Calculated properties

Ac2Th2O6Te (P4/nmm) by r²SCAN -> calculated bandgap energy 2.60 eV
lead metatantalate (P4/m) by HSE06, of the electrons alone, at long wavelengths -> refractive index n 2.187, birefringence 0.062